DFT results

compound, system, method, r(Nb–I) of the scissile bond [Å], Mayer bond order of the Nb–I bond broken in the reaction, r(H–N) of the scissile bond [Å], Mayer bond order of the H–N bond broken in the reaction, separation of the niobium and nitrogen atoms between which the reaction forms a bond [Å], Mayer bond order of the Nb–N bond formed in the reaction
the reactant complex of the gas-phase protolysis NbI5 + (CH3)2NNH2 → Nb(CH3N(CH3)NH)I4 + HI, singlet, ωB97X-D3(BJ), 2.69, 1.17, 1.02, 0.91, 2.22, 0.91